Calculated properties

Mo3Mn3C in Fd-3m
functional: r2SCAN
bulk modulus B: 182 GPa

Li2ZnSiTe4 in I-4
functional: r2SCAN+rVV10
bulk modulus B: 32 GPa

Mg2B in P-3m1, #164
functional: PBEsol
bulk modulus B: 65 GPa

ordered Cd0.25Zn0.75Se in I-42m, #121
functional: r2SCAN+rVV10
bulk modulus B: 64 GPa

MnP-type VAs in Pnma
functional: PBEsol
bulk modulus B: 157 GPa

Os3Sn7 in Im-3m
functional: r2SCAN
bulk modulus B: 133 GPa

UOsGa3 in Pm-3m
functional: r2SCAN
bulk modulus B: 140 GPa

Mg2SrP2 in P-3m1, #164
functional: r2SCAN+rVV10
bulk modulus B: 60 GPa

AlNi2Ge3 in P-4m2, #115
functional: PBEsol
bulk modulus B: 126 GPa

Ti4C3 in C2/m
functional: r2SCAN
bulk modulus B: 202 GPa

Sr4Se3 in Pm-3m, #221
functional: r2SCAN
bulk modulus B: 37 GPa

ReRu in P-6m2
functional: r2SCAN
bulk modulus B: 370 GPa

Al8CoHf2 in P4/mmm, #123
functional: r2SCAN
bulk modulus B: 120 GPa

OsScHo in P-62m, #189
functional: r2SCAN
bulk modulus B: 110 GPa

RhCaBa2 in C2/m, #12
functional: r2SCAN+rVV10
bulk modulus B: 13 GPa

aluminium chloride (AlCl3) in C2/m, #12
functional: r2SCAN+rVV10
bulk modulus B: 9 GPa

TlZn4P3 in R-3m, #166
functional: r2SCAN+rVV10
bulk modulus B: 59 GPa

Sr3BO3As in P63/mmc, #194
functional: r2SCAN
bulk modulus B: 60 GPa

Mn5Si3-type Y5Si3
functional: r2SCAN
bulk modulus B: 75 GPa

AlW2B2 in P4/mbm, #127
functional: r2SCAN
bulk modulus B: 304 GPa

KRbP3 in Fmmm, #69
functional: r2SCAN
bulk modulus B: 18 GPa

hafnia (HfO2) in Pca21, #29
functional: r2SCAN
bulk modulus B: 222 GPa
experiment: HfO2 (PbCl2 type, Pnma): bulk modulus = 340 GPa

WBSe in R-3m, #166
functional: r2SCAN+rVV10
bulk modulus B: 84 GPa

ordered SrSe0.25S0.75 in C2/m, #12
functional: r2SCAN+rVV10
bulk modulus B: 52 GPa